{"compound": "Ti2CN", "space_group": "Pmmn", "method": "DFT-PBEsol", "maximum first-shell bond length around nitrogen [Å]": 2.140}
{"compound": "WMo3N2 (tungsten molybdenum nitride)", "space_group": "Imm2", "system": "(100) in-plane biaxial strain of +0.8%", "method": "DFT-PBE", "maximum first-shell bond length around nitrogen [Å]": 2.154, "(100) out-of-plane strain [%]": -0.406}
{"compound": "HfZrTiN3 (hafnium zirconium titanium nitride)", "space_group": "Imm2", "system": "uniaxial strain ∥ [100]: +0.75%", "method": "DFT-PBEsol", "maximum first-shell bond length around nitrogen [Å]": 2.284, "mean lateral strain ε_lat [%]": -0.194}
{"compound": "InGaN2", "space_group": "Cm", "system": "+2.4% biaxial strain in the (010) plane", "method": "DFT-PBEsol", "maximum first-shell bond length around nitrogen [Å]": 2.224, "(010) out-of-plane strain [%]": -1.654}